| Crystal | Theory | Remark | Result |
|---|---|---|---|
| P63/mmc ZrNi3(10-10)/Ibam silicon disulfide (110) junction | r2SCAN+rVV10 | this method failed a lab check: work of separation | work of separation 1.63 J/m² |
| R-3c LaCuO3(11-20)/Fd-3m gadolinium stannate (110) | r2SCAN+rVV10 with HSE06 band edges | this method failed a lab check: a barrier's change between two metals on one substrate; 4f levels left out | electron barrier 3.44 eV; hole barrier 1.12 eV |
| ScNi2Ga on c-BN(110) | r2SCAN | - | interface energy 2.97 J/m² |
| Pbca zinc monoantimonide (100)/Fm-3m magnesium sulfide (100) | r2SCAN+rVV10 with HSE06 band edges | - | valence offset (film less substrate) 1.22 eV; conduction offset (film less substrate) -1.95 eV |